DFT results

- orthorhombic Cu2S in #63: PBEsol+U elastic Debye temperature 257.2 K [experimental value: Cu2S (phase not stated): Debye temperature 145 K]
- L12 AuNi3: AM05 elastic Debye temperature 355.7 K
- rhombohedral NbAlC2 in #166: PBE elastic Debye temperature 719.2 K
- rhombohedral Y2La4O9 in #146: PBEsol elastic Debye temperature 336.4 K